At the r²SCAN level, Ag4In4Se5S3 in P1 shows an energy of formation of -0.5 eV/atom.